With r²SCAN on HSE06 geometries, we obtain for a P atom occupying a Si lattice site adjacent to a missing C atom in zincblende SiC (3C polytype, charge 0, spin 1/2, about Cs symmetry, nucleus: Si with 4 C at 1.87 to 1.89 Å, 3.03 Å from the atom with the most spin) (remark: the isotropic part lacks core polarization) an isotropic hyperfine constant a(²⁹Si) of -20.6 MHz and a ²⁹Si anisotropic HFCC A_aniso (A∥ = A_iso + 2A_aniso) of -2.80 MHz.